First-principles data

According to HSE06-D3(BJ)//r²SCAN+rVV10, the reaction MoOCl4 → MoOCl3* + Cl* on hydroxylated monoclinic HfO2(-111), with 2.3 terminal OH and 2.3 bridging OH per nm² (1.31 nm² cell) (remark: not checked against measurements; other bonds change too) has an energy of the adsorbed products relative to the separated reactants of -2.97 eV.
According to transition-state theory on HSE06-D3(BJ)//r²SCAN+rVV10, the reaction O-[C3H9Si]* + Mo(MeCp)(CO)2(NO) → O-Mo(CO)2(NO)* + [C3H9Si]MeCp (Mo(MeCp)(CO)2(NO) = dicarbonyl(methylcyclopentadienyl)(nitrosyl)molybdenum) at a full inhibitor layer of (dimethylamino)trimethylsilane (bound by SiMe3(NMe2) + H* → SiC3H9* + C2H7N; 2.8 per nm²), less one molecule per cell, on amorphous SiO2 with 4.1 OH per nm² (1.45 nm² cell, gas at 10 Pa) (remark: not checked against measurements; a higher saddle may lie on the way; an unconfirmed saddle; one patch of a glass that a learned potential made; the slab has a lower form; with estimated vibrations) has a log10 of the site-normalised net rate (s⁻¹) at 150 °C, parallel reactions not considered of -38.7, a log10 of the site-normalised net rate (s⁻¹) at 250 °C, parallel reactions not considered of -31.6 and a log10 of the site-normalised net rate (s⁻¹) at 350 °C, parallel reactions not considered of -26.7.
At the transition-state theory on optB88-vdW//r²SCAN+rVV10 level, the reaction HfCl4 → HfCl3* + Cl* at a full inhibitor layer of butanethiol (bound by BuSH → C4H9S* + ½ H2; 5.7 per nm²) on ruthenium (0001) surface with an ordered (2×2) oxygen adlayer in hcp hollows at 1/4 monolayer coverage (cell footprint 1.76 nm², gas pressure set to 10 Pa) (remark: not checked against measurements; the inhibitors move aside, over an unknown barrier; the product can fall back, so it assumes a further step that takes 1 s; the top may be a constrained point on the way into the layer; with estimated vibrations) shows a log10 of the site-normalised net rate (s⁻¹) at 150 °C, parallel reactions not considered of -33.7, a log10 of the site-normalised net rate (s⁻¹) at 250 °C, parallel reactions not considered of -29.8 and a log10 of the site-normalised net rate (s⁻¹) at 350 °C, parallel reactions not considered of -27.1.
According to optB88-vdW//r²SCAN+rVV10, tetrakis(ethylmethylamido)hafnium adsorbed on TiN(111) covered by a complete O layer continuing the N sublattice, with H on one third of the O atoms (1.62 nm² periodic slab model) (remark: not checked against measurements) has an adsorption energy for molecular (undissociated) adsorption, negative if favourable of -1.43 eV.
According to transition-state theory on optB88-vdW//r²SCAN+rVV10, the reaction [C6H6N]* + MoCp2H2 → H* + [C6H6N]MoH(C5H5)2* (MoCp2H2 = bis(cyclopentadienyl)dihydridomolybdenum) at a full inhibitor layer of aniline (bound by aniline → C6H6N* + ½ H2; 2.7 per nm²) on bare W(110) (1.48 nm² cell, gas at 10 Pa) (remark: not checked against measurements; from a constrained structure, not a true saddle; the product can fall back, so it assumes a further step that takes 1 s; the true top may be higher; with estimated vibrations) has a log10 of the site-normalised net rate (s⁻¹) at 150 °C, parallel reactions not considered of -8.3, a log10 of the site-normalised net rate (s⁻¹) at 250 °C, parallel reactions not considered of -8.9 and a log10 of the site-normalised net rate (s⁻¹) at 350 °C, parallel reactions not considered of -9.7.